{"formula": "O-decorated Σ3 (112)[11̄0] coherent twin boundary of bcc Mo", "case": "interstitial solute, areal density 2.74 nm⁻²", "xc": "r2SCAN", "shortest O-Mo distance [Å]": 2.03, "Bader charge of the O solute [e]": -1.29, "expansion normal to the boundary, relative to the clean one [Å]": 0.14}